DFT results

## AgCu₃O₂ [R3̄m]
r²SCAN results
remark: doubtful: the cell and its end members may not have kept one structure
energy of mixing from Cu2O and Ag2O in the Pn-3m structure: -35.15 meV/atom